First-principles data

* cubic NbMnRhAl (space group F-43m, No. 216): HSE06 compression modulus 227 GPa